ωB97M-V//r2SCAN+rVV10 gives the reaction O-H* + AlMe2(OiPr) → O-AlMe2* + iPrOH (AlMe2(OiPr) = isopropoxodimethylaluminium) on methylated a-SiO2 (SiOCH model) with 2.8 Si-CH3 and 1.4 OH per nm² (surface cell area 1.45 nm²) (remark: not checked against measurements; one patch of a glass that a learned potential made; the slab may have a lower form) an adsorbed-product state energy with respect to the isolated reactants of -2.05 eV, an E(separated products) − E(separated reactants) of -0.59 eV and a ΔE_des (gaseous product) of 1.46 eV. r2SCAN+rVV10//rev-vdW-DF2 predicts that the reaction Rh(cyclo[CH2CH2CHCHCH2CHCHCH])(EtCp)* → Rh(EtCp)* + cyclo[CH2CH2CHCHCH2CHCHCH]* on Rh(111) (remark: this method puts whole depositions too far uphill; the slab's lower magnetic state isn't used) has an energy change of the surface reaction, each species adsorbed on its own of -0.23 eV. ωB97M-V//r2SCAN+rVV10 predicts that the reaction H* + H* → H2(g) (recombinative desorption) with one atom from each of two neighbouring top atoms that aren't dimerised (SiH-H and GeH-H) on H-covered Si(001)-2×1 (2.36 nm² supercell) (remark: not checked against measurements) has a reaction energy to the separated products of 0.17 eV, a pre-desorption reaction energy (to adsorbed products) of 0.11 eV and a desorption energy of the volatile product of 0.05 eV. optB88-vdW//r2SCAN+rVV10 predicts that the reaction [C6H5N]H* + CoCp2 → [C6H5N]Co(C5H5)* + CpH (CoCp2 = bis(cyclopentadienyl)cobalt) at a full inhibitor layer of aniline (bound by aniline → C6H6N* + ½ H2; 2.0 per nm²) on clean (0001) facet of Co (surface cell area 1.47 nm²) (remark: not checked against measurements) has an E(separated products) − E(separated reactants) of -0.14 eV.